NiPdTaTe3 (P21/m, no. 11) / r2SCAN+rVV10 / plasma frequency: 2.17 eV / rms Fermi velocity: 3.44 ×10⁵ m/s / resistivity times mean free path: 39.7 ×10⁻¹⁶ Ω m² / lowest plasma frequency: 0.70 eV / highest plasma frequency: 3.36 eV / resistivity times mean free path along best axis: 17.6 ×10⁻¹⁶ Ω m²